r²SCAN gives Hf2SnS3Te3 (P3m1) (remark: doubtful: it includes the strain energy of another functional's geometry) a formation energy of -0.98 eV/atom. vdW-DF3-opt2 predicts that CdBa2H6 (No. 225) has a formation energy of -0.36 eV/atom. PBEsol gives TaInSeCl4 (C2) a formation energy of -1.08 eV/atom. rev-vdW-DF2 predicts that AlSe (No. 194) has a formation energy of -0.38 eV/atom. r²SCAN predicts that AuCu2Ir6Ta3 (No. 71) has a formation energy of -0.45 eV/atom. PBEsol+D3(BJ) gives In2Al5As4Bi3 (No. 160) (remark: doubtful: it includes the strain energy of another functional's geometry) a formation energy of -0.02 eV/atom. PBEsol predicts that Sc2SbSe (P4/mmm) has a formation energy of -1.30 eV/atom. PET-MAD-S 1.6 (machine-learned potential) predicts that Cu2BaSiSe2Te2 (No. 5) has a formation energy of -0.73 eV/atom. PET-OMat-S (machine-learned potential) predicts that YLaCa2 (No. 99) has a formation energy of 0.05 eV/atom. HSE06 predicts that ordered HgTe0.25Se0.75 (No. 215) has a formation energy of -0.29 eV/atom. LDA predicts that CoYLa (No. 71) has a formation energy of -0.09 eV/atom. LDA gives AuC4N3 (No. 46) (remark: doubtful: it includes the strain energy of another functional's geometry) a formation energy of 0.62 eV/atom. r²SCAN predicts that ordered GaAlTe1.5S0.5Se (No. 1) has a formation energy of -0.66 eV/atom. LDA gives ZnAu2Sr2Si5 (No. 38) a formation energy of -0.44 eV/atom. N12 predicts that La2AsSe (No. 123) has a formation energy of -1.73 eV/atom. r²SCAN predicts that Ti6Si2P (No. 189) has a formation energy of -0.91 eV/atom. optPBE-vdW predicts that WRh2Al (I4/mmm) (remark: doubtful: it includes the strain energy of another functional's geometry) has a formation energy of -0.37 eV/atom. OFR2 gives ZrS (No. 189) a formation energy of -1.53 eV/atom. HSE06 gives Ag2SrSi2 (No. 139) (remark: doubtful: it includes the strain energy of another functional's geometry) a formation energy of -0.27 eV/atom. r2SCAN+D3(BJ)-ATM+SOC gives Ru10TiTa (No. 44) (remark: doubtful: it includes the strain energy of another functional's geometry) a formation energy of -0.11 eV/atom. LDA gives Cd5OSe4 (I-4m2) a formation energy of -0.62 eV/atom. PBEsol+D3(BJ) gives ordered Cd0.75Zn0.25S0.5Te0.5 (No. 25) (remark: doubtful: it includes the strain energy of another functional's geometry) a formation energy of -0.43 eV/atom. WC gives ZnMg5Se6 (No. 8) a formation energy of -1.15 eV/atom. PBEsol predicts that ordered Cs0.75K0.25LiO (No. 1) has a formation energy of -1.35 eV/atom.